Simulation summary

Calculations on a Zn atom (neighbours O at 1.89, 1.89 and 1.98 Å; H at 1.70 Å; nearest metal Ga at 3.12 Å; 1.7 Å from the defect) at interstitial H (charge 0; as H on metal; nearest metals Zn at 1.7 Å, Zn at 1.7 Å, Ga at 3.1 Å, Ga at 3.2 Å and Zn at 3.4 Å) in am-InGaZnO₄ with LAK on r2SCAN geometries (remark: a learned potential made the glass; the structure isn't a minimum in HSE06; the isotropic part lacks core polarization; this form is never the stable one in HSE06) yield a ⁶⁷Zn Fermi contact coupling constant of -33.4 MHz, a smallest-magnitude principal value of the ⁶⁷Zn hyperfine tensor of -16.2 MHz, a ⁶⁷Zn hyperfine principal value (intermediate in magnitude) of -38.7 MHz and a ⁶⁷Zn hyperfine tensor eigenvalue of greatest magnitude of -45.4 MHz.